Computed values

G0W0@ωB97X-D3(BJ)//ωB97X-D3(BJ) run on gaseous AlH2(OSiH3), name: dihydrido(siloxo)aluminium (remark: not checked against measurements) finished: negative of the energy of occupied level 8 relative to vacuum, counted from the highest, degenerate levels grouped = 30.3 eV
G0W0@ωB97X-D3(BJ)//ωB97X-D3(BJ) run on gaseous InCl(OH2), name: aquachloroindium (remark: not checked against measurements) finished: negative of the energy of occupied level 8 relative to vacuum, counted from the highest, degenerate levels grouped = 24.3 eV, negative of the energy of occupied level 9 relative to vacuum, counted from the highest, degenerate levels grouped = 24.6 eV, negative of the energy of occupied level 10 relative to vacuum, counted from the highest, degenerate levels grouped = 32.9 eV
G0W0@ωB97X-D3(BJ)//ωB97X-D3(BJ) run on gaseous Li(O2CH), name: (formato)lithium (remark: not checked against measurements) finished: negative of the energy of occupied level 8 relative to vacuum, counted from the highest, degenerate levels grouped = 32.5 eV
G0W0@ωB97X-D3(BJ)//ωB97X-D3(BJ) run on gaseous SiH2FI, name: fluoroiodosilane (remark: not checked against measurements) finished: negative of the energy of occupied level 8 relative to vacuum, counted from the highest, degenerate levels grouped = 21.8 eV, negative of the energy of occupied level 9 relative to vacuum, counted from the highest, degenerate levels grouped = 37.6 eV